Co1 Ni1 Si4 (11-20) [R-3m], 3.8 Å thick film
functional: WC
remark: doubtful: it includes the strain energy of another functional's geometry
surface energy per unit area: 1.8 J/m^2